Computed values

Cu(Me-amd) adsorbed on Al-terminated θ-CuAl2(001) precovered with 15.7 Al per nm², 1.46 nm² cell, Me-amd: N,N'-dimethylacetamidinate; optB88-vdW//rev-vdW-DF2 (remark: the same calculation in rev-vdW-DF2 missed its lab check on clean surfaces; the surface itself rearranges; an adsorbed state may be short-lived); ΔE_ads (negative for stable adsorption) -4.81 eV
alpha-germanium, substitutional Mo dopant, neutral charge state, spin magnetic moment 2 μB; PBEsol (partly with r2SCAN force constants) + T-matrix (remark: not checked against measurements; leaves out scattering by the defect's spin or reorientation; from a small supercell, whose images affect the defect strongly; the host's gap nearly or wholly closes in this functional); lowest resonant phonon-scattering frequency, sharp or broad, from the scattering phase shifts 1.7 THz
amorphous oxide with a metal composition of In:Ga:Zn = 5:1:6, O atom (bonded to 3 In and 1 Zn; to 3 In without the defect; 2.76 Å from the defect) at an O vacancy holding one H (charge -1; as H on metal; the missing O was bonded to 4 In; nearest metals In at 1.5 Å, In at 2.1 Å, In at 2.2 Å, In at 2.5 Å and Zn at 3.7 Å); r2SCAN (remark: not checked against measurements; a learned potential made the glass; it may ionize in a larger cell; metals trap two of the electrons, and in HSE06 such forms are almost never as stable as charge +1; without the cell's charged background, about 0.2 eV higher per unit of positive charge; with the core hole its sign may differ); O 1s binding energy shift in the initial-state approximation, relative to the O mean in the pristine film -0.70 eV; O 1s binding energy shift in the initial-state approximation, relative to the same atom without the defect -0.33 eV
a-InZnO (In:Zn = 1:2), O atom (of a hydroxyl; neighbours Zn at 1.99 Å (which has 4 O), In at 2.23 Å (6 O), In at 2.35 Å (5 O); H at 0.980 Å; 0.98 Å from the defect) at interstitial H (charge -1; as a hydroxyl; nearest metals Zn at 2.2 Å, Zn at 2.2 Å, Zn at 2.6 Å, In at 2.7 Å and In at 2.9 Å); HSE06 on r2SCAN geometries (remark: such values missed their lab check; a learned potential made the glass; it may ionize in a larger cell; metals trap two of the electrons, and in HSE06 such forms are almost never as stable as charge +1); ¹⁷O QCC (C_Q) -5.62 MHz; asymmetry parameter η of the electric field gradient tensor 0.23
InGaZnO4 in P2/m, Rh on Ga's site, Ga and Zn ordered in rows, charge 0, spin 1, about Cs symmetry, nucleus: O with 2 Zn at 1.96 to 1.97 Å, 1 Rh at 2.02 Å and 1 Ga at 2.08 Å, 2.02 Å from the atom with the most spin; PBEsol on HSE06 geometries; ¹⁷O isotropic hyperfine coupling constant -25.3 MHz; axial component of the ¹⁷O hyperfine tensor, (A∥ − A_iso)/2 8.24 MHz; oxygen-17 quadrupole coupling constant (QCC) -2.78 MHz; net spin within the atom's Voronoi cell 0.211 electrons
antiferrodistortive strontium titanium oxide, Co-on-Ti substitution, charge -2, spin 3/2, about Ci symmetry, nucleus: O with 1 Ti at 1.81 Å, 1 Co at 2.05 Å and 4 Sr at 2.70 to 2.79 Å, 2.05 Å from the atom with the most spin, mean of 6 alike; PBEsol on HSE06 geometries (remark: some of the distortion may be the host's own); ¹⁷O isotropic hyperfine coupling constant -17.4 MHz; axial component of the ¹⁷O hyperfine tensor, (A∥ − A_iso)/2 -2.89 MHz; oxygen-17 quadrupole coupling constant (QCC) -0.78 MHz; net spin within the atom's Voronoi cell 0.070 electrons
vapor-phase conversion of CoCl2 and SiH2I2 into CoClI and SiH2ClI by exchange of ligands; transition-state theory with Eckart tunneling on PBE0-D3(BJ)//ωB97X-D3(BJ) (remark: not checked against measurements); log10 of the high-pressure-limit rate constant (cm³ molecule⁻¹ s⁻¹) at 100 °C -14.8; log10 of the high-pressure-limit rate constant (cm³ molecule⁻¹ s⁻¹) at 200 °C -14.7; log10 of the high-pressure-limit rate constant (cm³ molecule⁻¹ s⁻¹) at 300 °C -14.5; log10 of the high-pressure-limit rate constant (cm³ molecule⁻¹ s⁻¹) at 400 °C -14.4
pristine molybdenum (110) substrate, N atom (in C10H24N3W; bonded to C and W, and to 2 Mo of the surface) of reacted W(NtBu)2(NMe2)2 (split into C10H24N3W (on Mo) and C2H6N (on Mo)), surface coverage 0.65 nm⁻²; PBEsol ΔSCF on r2SCAN+rVV10 geometries (remark: its lab check passed, but had no case like this; other products may be lower); N 1s BE (vs. EF, one-point calibration to experiment) 397.90 eV
amorphous oxide with a metal composition of In:Ga:Zn = 1:1:2, In atom (bonded to 4 O; 3.97 Å from the defect) at an O vacancy (charge 0; the missing O was bonded to 2 In and 1 Ga; nearest metals Ga at 1.5 Å, In at 1.7 Å, In at 2.2 Å, Ga at 3.3 Å and Ga at 3.5 Å); LAK on r2SCAN geometries (remark: such values missed their lab check, which had only other elements; a learned potential made the glass); nuclear quadrupole interaction constant C_Q(¹¹⁵In) 269 MHz
clean TiN(100), one impact of a neutral 25 eV Xe atom, θ = 0°, aim point 0.1 Å from the topmost Ti, impact parameter 0.10 Å to an Ti at depth 0.2 Å and 0.10 Å to an N at depth 2.2 Å, T = 0 K, depth positive below the host's top atom, negative above; r2SCAN molecular dynamics (remark: one trajectory, not a mean); ΔE_pot(t = 277 fs) 5.32 eV
hydroxylated monoclinic ZrO2(001), with 7.5 bridging OH per nm², after replacing 7.5 OH per nm² by Cl, removal of one surface atom as ZrCl4(g), 1.07 nm² cell; HSE06//r2SCAN+rVV10 (remark: not checked against measurements; an upper bound); removal energy at the easiest site found, with any ligands taken from the surface 1.21 eV
Rh at the coincidence interface of Cu(111) with Ru(0001), one solute atom per 0.72 nm², matched at 13:12 surface cells, rotated by 16.1°, Ru strained by -2.7% and -2.7%; RPBE (remark: the same calculation in r2SCAN missed its lab check; an idealized interface, with no sites tried inside the Ru; the conductor would break within itself first); Rice-Wang embrittlement energy per solute atom, signed negative for embrittlers and positive for cohesion enhancers, solute ending up on the Cu fracture surface 0.22 eV